With HSE, we obtain for Mg on Hf's site next to Ta on Hf's site in HfO2 (Pca21) (in its lowest form at each charge) (remark: not checked against measurements) a relaxation volume (charge -1, Fermi level at the valence band top) of -1.7 Å³, a relaxation volume (charge -1, Fermi level at the conduction band bottom) of -3.1 Å³, a slope of the formation energy with tensile biaxial strain in the (001) plane (charge -1, Fermi level at the valence band top) of 52 meV/% and a slope of the formation energy with tensile strain under uniaxial stress along [100] (charge -1, Fermi level at the valence band top) of 28 meV/%.
With DD-r²SCAN, we obtain for Ge on Si's site next to a vacancy of C in 4H-SiC (P63mc) (in its lowest form at each charge) (remark: not checked against measurements) a relaxation volume (charge 0) of 0.6 Å³, a slope of the formation energy with tensile biaxial strain in the (001) plane (charge 0) of 1 meV/%, a slope of the formation energy with tensile strain under uniaxial stress along [100] (charge 0, minimum over orientations) of -57 meV/% and a slope of the formation energy with tensile strain under uniaxial stress along [100] (charge 0, maximum over orientations) of 116 meV/%.
Calculations on the O–Ge complex (Oᵢ–Ge_{Al}) in corundum (alumina) (ground-state configuration in each charge state) with DD-r²SCAN (remark: not checked against measurements) yield a relaxation volume (charge -3, Fermi level at the valence band top) of 24.5 Å³, a relaxation volume (charge -3, Fermi level at the conduction band bottom) of 0.3 Å³, a slope of the formation energy with tensile biaxial strain in the (001) plane (charge -3, Fermi level at the valence band top) of -998 meV/%, a slope of the formation energy with tensile strain under uniaxial stress along [100] (charge -3, Fermi level at the valence band top, minimum over orientations) of -390 meV/% and a slope of the formation energy with tensile strain under uniaxial stress along [100] (charge -3, Fermi level at the valence band top, maximum over orientations) of -321 meV/%.
Calculations on Pt replacing Ga (PtGa) in GaP (gallium phosphide) (ground-state configuration in each charge state) with DD-r²SCAN (remark: the spin is unsure; not checked against measurements) yield a relaxation volume (charge +1, Fermi level at the valence band top) of -1.6 Å³, a relaxation volume (charge +1, Fermi level at the conduction band bottom) of -4.5 Å³, a slope of the formation energy with tensile biaxial strain in the (001) plane (charge +1, Fermi level at the valence band top, minimum over orientations) of -55 meV/%, a slope of the formation energy with tensile biaxial strain in the (001) plane (charge +1, Fermi level at the valence band top, maximum over orientations) of 142 meV/%, a slope of the formation energy with tensile strain under uniaxial stress along [110] (charge +1, Fermi level at the valence band top, minimum over orientations) of -27 meV/% and a slope of the formation energy with tensile strain under uniaxial stress along [110] (charge +1, Fermi level at the valence band top, maximum over orientations) of 70 meV/%.
With DD-r²SCAN, we obtain for the Te–Al complex (TeSi–AlSi) in Si (silicon) (ground-state configuration in each charge state) a relaxation volume (charge +1, Fermi level at the valence band top) of 17.6 Å³, a relaxation volume (charge +1, Fermi level at the conduction band bottom) of 14.8 Å³, a slope of the formation energy with tensile biaxial strain in the (001) plane (charge +1, Fermi level at the valence band top) of -137 meV/%, a slope of the formation energy with tensile strain under uniaxial stress along [110] (charge +1, Fermi level at the valence band top, minimum over orientations) of -70 meV/% and a slope of the formation energy with tensile strain under uniaxial stress along [110] (charge +1, Fermi level at the valence band top, maximum over orientations) of -59 meV/%.
Calculations on the Sn–C complex (SnSi–CSi) in alpha-quartz silica (P3₂21) (ground-state configuration in each charge state) with r²SCAN (remark: not checked against measurements) yield a relaxation volume (charge +1, Fermi level at the valence band top) of 0.0 Å³ and a relaxation volume (charge +1, Fermi level at the conduction band bottom) of 14.9 Å³.